Task: estimate the r²SCAN result for Al_Sc at the Σ5 (310)[001] STGB in L1₂ Al3Sc (substituting on the most open Sc site, one antisite atom per 1.06 nm²) (remark: not checked against measurements).
Answer: segregation energy relative to a substitutional site in bulk Al3Sc (negative = favorable segregation) -0.43 eV